Computed values

When unstrained SiC (phase not stated) is measured, the Poisson's ratio is 0.19 (bulk value) and the longitudinal speed of sound is 11.7 km/s (ceramic, armour-grade tile, density 3.155 g/cm3, ultrasonic). With PBEsol, we obtain for SiC in #156 (+1.5% (0001) biaxial strain) an elastic constant C33 of 479.0 GPa, an elastic constant C44 of 130.0 GPa, an elastic strain energy of 7.814 meV/atom, a mean biaxial stress (tension positive) of 7.818 GPa, a polycrystalline Poisson's ratio ν (Hill average) of 0.161 and a vL (polycrystal) of 11.55 km s⁻¹.

Calculations on Ga2AlP3 in I-4m2 with PBEsol yield an elastic constant C33 of 132.3 GPa, an elastic constant C44 of 64.52 GPa, a polycrystalline Poisson's ratio ν (Hill average) of 0.253, a Vickers hardness predicted by an empirical model of 7.634 GPa, a vL (polycrystal) of 6.565 km s⁻¹ and a transverse sound velocity vt of the polycrystalline aggregate of 3.773 km s⁻¹.